First-principles data

At the PBEsol ΔSCF on r2SCAN+rVV10 geometries level, a Mg atom (in C5H5Mg; bonded to 5 C, and to 3 O of the surface) of the adsorbed product of the step O-H* + MgCp2 → O-Mg(C5H5)* + CpH on hydroxylated anatase TiO2(001), with 4.7 terminal OH per nm² (coverage 0.78 per nm²) (remark: its lab check passed, but had no case like this; the real surface's full reconstruction is left out; its calibration, in a metal, may not carry over; the product may have lower forms) shows a core-level Mg 2p3/2 binding energy (from the vacuum level of the adsorbate-free surface, calibrated to one measured line) of 55.34 eV. At the HSE06 ΔSCF on r2SCAN+rVV10 geometries level, a Mg atom (in C5H5Mg; bonded to 5 C, and to 2 Ge of the surface) of the adsorbed product of the step MgCp2 → Mg(C5H5)* + C5H5* on bare Ge(100) p(2×2) surface with tilted dimers (adsorbed at a surface density of 0.78 × 10¹⁴ per cm²) (remark: its lab check passed, but had no case like this; its calibration, in a metal, may not carry over; the product may have lower forms) shows a core-level Mg 2p3/2 binding energy (from the vacuum level of the adsorbate-free surface, calibrated to one measured line) of 55.04 eV.